Simulation summary

Calculations on Rh$_2$Si (Pnma) (0.2 atomic percent excess silicon) with RPBE + dilute-defect thermodynamics (remark: the same calculation in r2SCAN missed its lab check on diffusion in compounds) yield a c-axis effective activation energy for diffusion mediated by Rh vacancies at 300 °C, E$_f$ + E$_m$ of 1.89 eV, an Arrhenius activation energy of D$_c$ for the Si antisite-vacancy pair at 300 °C, including defect formation and migration of 1.30 eV, a c-axis effective activation energy for diffusion mediated by Rh interstitials at 300 °C, E$_f$ + E$_m$ of 5.18 eV and a c-axis effective activation energy for diffusion mediated by Si interstitials at 300 °C, E$_f$ + E$_m$ of 2.92 eV.
Calculations on rhodium silicide (Pnma) (0.2 atomic percent excess silicon) with PBEsol + dilute-defect thermodynamics (remark: the same calculation in r2SCAN missed its lab check on diffusion in compounds; a lower path may exist) yield a Q$_{eff}$ for Rh vacancy-mediated diffusion, ∥ b, 300 °C (E$_f$ + E$_m$) of 3.53 eV, an Arrhenius activation energy of D$_b$ for the Rh antisite-vacancy pair at 300 °C, including defect formation and migration of 10.14 eV, an Arrhenius activation energy of D$_b$ for the Si antisite-vacancy pair at 300 °C, including defect formation and migration of 2.93 eV and an effective activation energy for divacancy-mediated diffusion along the b axis at 300 °C (formation + migration) of 5.03 eV.